Calculated properties

1. cubic MoMn₂Ga [No. 225], (110) surface plane, 8.2 Å slab: optB86b-vdW (remark: doubtful: it includes the strain energy of another functional's geometry) surface energy 2.1 J/m²
2. monoclinic Zr₂N₂O [No. 12], (010) surface plane, 6.4 Å slab: PET-OMAD-S (machine-learned potential) surface energy 1.2 J/m²
3. tetragonal CaNi₂In₂ [No. 139], (100) surface plane, 8.6 Å slab: r²SCAN surface energy 1.0 J/m²
4. tetragonal VWRu [No. 129], (100) surface plane, 4.5 Å slab: PET-OMat-S (machine-learned potential) surface energy 3.0 J/m²
5. trigonal CaAu₂AgAl₂ [No. 164], (112̄0) surface plane, 6.6 Å slab: MACE-MPA-0 (machine-learned potential) surface energy 0.9 J/m²
6. AlB2-type HfB2 [P6/mmm], (10-11) surface, 10.6 Å film: GGA-PBEsol surface energy 3.3 J/m²
7. TiAl2 [I41/amd], (001) surface, 12.1 Å film: EAM (force field) surface energy 1.1 J/m²
8. monoclinic Cs₂Tl₃Cl₅ [No. 12], (010) surface plane, 4.6 Å slab: r²SCAN surface energy 0.1 J/m²
9. rhombohedral GaAl₄AsSb₄ [No. 160], (112̄0) surface plane, 4.3 Å slab: PET-OMat-S (machine-learned potential) surface energy 0.4 J/m²
10. orthorhombic Pd₆Cu₅Ge [No. 65], (010) surface plane, 6.3 Å slab: BEEF-vdW (remark: doubtful: it includes the strain energy of another functional's geometry) surface energy 1.4 J/m²
11. FrPbSb [C2/m], (010) surface, 9.2 Å film: PET-MAD-S 1.6 (machine-learned potential) surface energy 0.3 J/m²
12. BSi2As [I-42d], (110) surface, 3.6 Å film: r²SCAN surface energy 1.3 J/m²
13. CdHg2Zn2Te5 [C2], (100) surface, 5.0 Å film: r²SCAN surface energy 0.3 J/m²
14. orthorhombic cadmium(II) sulfide (CdS) [No. 59], (010) surface plane, 19.1 Å slab: SevenNet-0 (machine-learned potential) surface energy 0.2 J/m²
15. Hg2SiTe4 [I-42m], (101) surface, 16.7 Å film: HSE surface energy 0.1 J/m²
16. tetragonal LaRhNiSnAs [No. 129], (100) surface plane, 8.6 Å slab: LDA (remark: doubtful: it includes the strain energy of another functional's geometry) surface energy 1.2 J/m²